At the GGA-PBEsol level, HfRhZr₂ [P4/mmm] shows an E_f of -0.41 eV/atom.

According to LDA, Br₂CaCl₂CsRb [I4mm] has an average high-frequency dielectric constant of 2.762, a polarization-averaged long-wavelength refractive index of 1.662 and a linear birefringence (e-ray index minus o-ray index) of 0.013.

At the HSE level, HfMoTaW [Cmm2] shows an electronic DOS in a window of about ±0.2 eV centered on the Fermi energy of 0.742 states/eV per atom and a mean Fermi speed of 5.286 10⁵ m/s.

According to r²SCAN, AgKSe [P4/nmm] (remark: without LO-TO splitting) has a highest-frequency Γ mode without LO–TO splitting of 146 cm-1.

At the HSE03 level, CuI₂Rb₃ [Immm] (same cell size and shape as Rb₃AuI₂) shows a minimum optical phonon frequency ω_min at the Γ point (imaginary modes negative) of 36.39 cm-1.

According to PET-OMat-S (machine-learned potential), Cu₂HgLaSi [I4mm] has a G_H of 17.68 GPa, a Young's modulus (Voigt–Reuss–Hill average) of 49.64 GPa, a C11 of 144.6 GPa, a C12 of 51.48 GPa, a C13 of 72.19 GPa and a C33 of 100.6 GPa.

According to r²SCAN, Ag₂Hg₂P₂SSe₇ [P1] has a m_e* of 0.18 m0.

According to r²SCAN, In3GaAlN5 [R3m] has an E_f of -0.40 eV/atom.

At the SCAN level, BaMoN2 [P4/nmm] (on the lattice of BaSnN2) shows an electronic DOS in a window of about ±0.2 eV centered on the Fermi energy of 0.989 states/eV per atom.

According to MACE-MPA-0 (machine-learned potential), AuCuNa₂Te₂ [P6̄m2] has a V/N of 26.9 Å³ per atom.

At the PBEsol+DMFT level, LiRuSiTa [F4̄3m] shows a largest long-lived d-shell local moment in the paramagnetic state of 0.049 μ_B and a maximum equal-time d-shell moment of 1.455 μ_B.

At the r²SCAN level, NbNi5 [Cmmm] (remark: without LO-TO splitting) shows a highest-frequency Γ mode without LO–TO splitting of 271 cm-1.

According to LDA, 8H-SiC [P63mc] (+0.5% biaxial strain in the (0001) plane) has a theoretical band-gap energy of 1.72 eV. As measured, unstrained SiC (8H, P63mc) has a band gap of 2.86 eV (indirect, exciton gap).

According to HISS, CoGaRuTi [F4̄3m] (at 8 GPa) has a minimum optical phonon frequency ω_min at the Γ point (imaginary modes negative) of 253.2 cm-1.

According to r²SCAN, BBiO₄Sr [C2/m] (same cell size and shape as BaBiBO₄) has a minimum optical phonon frequency ω_min at the Γ point (imaginary modes negative) of 20.35 cm-1, an average high-frequency dielectric constant of 3.608 and a polarization-averaged long-wavelength refractive index of 1.899.

According to PBEsol+DMFT, MoO₄Pt [I4₁md] has a largest long-lived d-shell local moment in the paramagnetic state of 1.292 μ_B and a maximum equal-time d-shell moment of 1.971 μ_B.